Computed values

Pd$_{7}$Ba$_{3}$Ge$_{4}$ [C2/m]
functional: r2SCAN
number of 4p electrons per germanium atom in filled states: 3.1
Ge 4p-band center vs. E$_{F}$ (occupied states): -2.96 eV

KNI [P21/c]
functional: r²SCAN+rVV10
number of 3p electrons per potassium atom in filled states: 6.0
occupied K 3p band centre relative to the VBM: -12.31 eV
number of 2p electrons per nitrogen atom in filled states: 3.0
occupied N 2p band centre relative to the VBM: -6.27 eV
number of 5p electrons per iodine atom in filled states: 5.7
occupied I 5p band centre relative to the VBM: -0.44 eV